Ca₂NiAl₃ [R3̄m] / r²SCAN / Ca 3d PDOS at EF (states/eV/Ca atom) 0.41 / Ni 3d PDOS at EF (states/eV/Ni atom) 0.59 / Al 3p PDOS at EF (states/eV/Al atom) 0.39
Mg₂InPN₄ [Pmn2₁] / r²SCAN / single-crystal elastic constant C11 288 GPa / single-crystal elastic constant C12 107 GPa / single-crystal elastic constant C13 92.3 GPa / single-crystal elastic constant C22 268 GPa / single-crystal elastic constant C23 83.9 GPa / single-crystal elastic constant C33 289 GPa
Mg₂Rh₅AgB₂ [P4/mbm] / r²SCAN / E_form -0.4 eV/atom
Fe3Ir5 [Cmmm] / r²SCAN / DOS at the Fermi level 0.82 per eV per atom
Ag2InGaTe2Se2 [C2] / r²SCAN with spin–orbit coupling / spin-orbit splitting energy Δ0 of the valence band 0.46 eV / SOC-induced valence-band spin splitting 17 meV / valence-band linear Rashba/Dresselhaus spin-splitting coefficient 0.44 eV Å / energy separation of the spin-split conduction bands 0.00 meV / conduction-band spin-splitting constant α 0.18 eV Å
Zr₃NbBi [C2/m] / r²SCAN / average imaginary part of the interband relative permittivity (800–2500 nm) 41
La5NiIn2 [Pbam] / r²SCAN / average La Bader charge 1.05 e / average Ni Bader charge -1.76 e / average In Bader charge -1.73 e
Rb2UO2S2 [C2/m] / r²SCAN+rVV10 / rubidium 4p occupation number per atom 6.0 / normalized first moment of the occupied Rb 4p projected density of states about the VBM -9.52 eV / uranium 6d occupation number per atom 2.3 / normalized first moment of the occupied U 6d projected density of states about the VBM -3.75 eV / uranium 5f occupation number per atom 2.7 / normalized first moment of the occupied U 5f projected density of states about the VBM -2.03 eV
Cs2UTe3O12 [R-3m] / r²SCAN / dNN(Te–O) 1.94 angstrom / dNN(U–O) 2.15 angstrom / dNN(Cs–O) 3.25 angstrom
Rb₃Ac₂PuS₆ [C2/m] / r²SCAN+rVV10 / n-type DOS effective mass 17 m_0 / Nc at 300 K 1.7e+21 cm^-3 / ΔE to next CB (same spin) 0.06 eV / hole density-of-states effective mass 20 m_0 / effective density of states in the valence band at 300 K 2.2e+21 cm^-3 / splitting between the top valence band and the next same-spin band 0.16 eV
Y₅Co₂Ag [I4/mcm] / r²SCAN / dNN(Y–Co) 2.85 angstrom / dNN(Y–Ag) 3.25 angstrom
Pu₂OBr₃ [C2/m] / r²SCAN+rVV10 / E_form -2.4 eV/atom
LiNpSb2O8 [Cmmm] / r²SCAN / total magnetic moment per atom 0.2 μ_B/atom
SrAgAlF₆ [P3̄1c] / HSE06 / calculated minimum direct band gap 5.08 eV / bandgap calculated with spin–orbit coupling (SOC) 4.95 eV / calculated minimum direct band gap with spin-orbit coupling 4.95 eV
Ba6Au3O [Cmc21] / r²SCAN / average Ba Bader charge 1.12 e / average Au Bader charge -1.74 e / average O Bader charge -1.49 e
LiSrAcS₃ [P2₁/m] / r²SCAN+rVV10 / calculated energy gap 2.2 eV
K₂MgMnF₆ [P4/mmm] / HSE06 / calculated minimum direct band gap 5.77 eV
SrBiOsO₆ [P3̄1c] / r²SCAN / resistivity–mean free path product along the worst axis 185 ×10⁻¹⁶ Ω m² / transport spin polarization 100 %
Sr2EuMoO6 [P21/c] / r²SCAN / d ln μ/d ln V of the magnetic moment μ 0.04 / bulk modulus 128 GPa
Rb₃CeU₂O₉ [P3m1] / r²SCAN+U / splitting between the top valence band and the next same-spin band 0.99 eV / E_VBM − E_VBM(opposite spin) 0.95 eV
ZrCo₄Ga [F4̄3m] / r²SCAN / average Zr Bader charge 1.54 e / average Co Bader charge -0.37 e / average Ga Bader charge -0.05 e
BaCu₂Sn₂ [I4/mmm] / r²SCAN / average Ba Bader charge 1.25 e / average Cu Bader charge -0.28 e / average Sn Bader charge -0.34 e
Li₄OCl₂ [I4/mmm] / r²SCAN / Vzz(O) 0.144 ×10²¹ V/m² / η of the EFG at O 0.00 / abs(CQ) for O 0.089 MHz / position of the highest-frequency peak in the oxygen NQR spectrum 0.027 MHz / Vzz(Cl) 0.052 ×10²¹ V/m² / η of the EFG at Cl 0.00
InIr₂Te₃ [P3̄m1], 193Ir Mössbauer effect / r²SCAN+rVV10 / ⟨δ⟩ relative to Ir metal -0.17 mm/s
Hf₆Fe₅Zn [Immm] / r²SCAN / Hf 5d PDOS at EF (states/eV/Hf atom) 0.43 / Fe 3d PDOS at EF (states/eV/Fe atom) 0.47 / Zn 3d PDOS at EF (states/eV/Zn atom) 0.019
(NO₂)₂(S₃O₁₀) [Cc] / r²SCAN+rVV10 / calculated energy gap 2.6 eV
Ca3Cu2 [P4/mbm] / r²SCAN / shear modulus 14.0 GPa / E-modulus 36.8 GPa / Poisson ratio (ν) 0.32 / theoretical density 3.14 g/cc / bulk modulus 33.9 GPa / universal anisotropy 0.32
TaMoRhPt [Pmmm] / r²SCAN / average imaginary part of the interband relative permittivity (800–2500 nm) 32
SrVP [P4/nmm] / r²SCAN+rVV10 / vanadium 3d occupation number per atom 4.0 / occupied V 3d band centre relative to EF -1.84 eV / phosphorus 3p occupation number per atom 4.3 / occupied P 3p band centre relative to EF -3.63 eV
MgTcCl6 [C2/m] / r²SCAN+rVV10 / in-plane electron mass 1.2 m_0 / n-type DOS effective mass 2.7 m_0 / Nc at 300 K 1.1e+20 cm^-3 / ΔE to next CB (same spin) 0.34 eV / hole effective mass 1.9 m_0 / effective hole mass in the layer plane 1.2 m_0
CeEuTe₆ [Amm2] / r²SCAN+rVV10 / E_form -1.1 eV/atom
NaCaPuBr₆ [P3̄1c] / r²SCAN+rVV10 / μ0M 0.20 T